When Ni3Ir [Pmm2, #25] is calculated with r²SCAN, the electrons per atom (filled shells, Ni 3d) is 8.8, the band centre from the Fermi level (filled shells, Ni 3d) is -2.25 eV, the electrons per atom (filled shells, Ir 5d) is 8.0 and the band centre from the Fermi level (filled shells, Ir 5d) is -3.78 eV. We ran r²SCAN on La3RhSn5 [P-62m] and found that its electrons per atom (filled shells, La 5d) is 2.2, its band centre from the Fermi level (filled shells, La 5d) is -2.35 eV, its electrons per atom (filled shells, La 4f) is 0.2, its band centre from the Fermi level (filled shells, La 4f) is -1.65 eV, its electrons per atom (filled shells, Rh 4d) is 8.4 and its band centre from the Fermi level (filled shells, Rh 4d) is -2.48 eV. We ran r²SCAN on Au5Zn4Ga [P4/mmm, #123] and found that its electrons per atom (filled shells, Ga 4p) is 2.4 and its band centre from the Fermi level (filled shells, Ga 4p) is -4.47 eV. When CsAgUTe3 [Cmcm] is calculated with r2SCAN+rVV10, the electrons per atom (filled shells, Cs 5p) is 6.0, the band centre from the valence band top (filled shells, Cs 5p) is -8.48 eV, the electrons per atom (filled shells, Ag 4d) is 9.8, the band centre from the valence band top (filled shells, Ag 4d) is -4.14 eV, the electrons per atom (filled shells, U 6d) is 2.5 and the electrons per atom (filled shells, U 5f) is 3.0.